Calculated properties

- VWN2 (space group Imm2), (100) surface, 8.4 Å film: r2SCAN+SOC (remark: doubtful: it includes the strain energy of another functional's geometry) surface energy γ 2.77 J/m2